[r2SCAN+U] MnCO3 (space group Pnma): theoretical density = 3.84 g/cc, formation energy with respect to competing phases = 133 meV atom⁻¹ [experimental value: MnCO3 (rhombohedral, R-3c): density 3.7 g/cm³ (single crystal)]
[DFT-PBE] K4EuMgTe4 (space group I222): mean atomic volume = 43 Å³/atom